SevenNet-0+D3(BJ) (machine-learned potential) gives a neutral Rb-on-Sr antisite in Rb2SrCaAs2 (P-4m2) (24-atom cell, from the pure elements) a formation enthalpy of 1.84 eV.

r²SCAN+D3(BJ)-ATM gives a neutral vacancy on the Cd sublattice (site 4 of 6) in Cd6S4SeTe (P3m1, no. 156) (36-atom supercell, referenced to the pure elements) (remark: doubtful: it includes the strain energy of another functional's geometry) a formation enthalpy of 3.68 eV.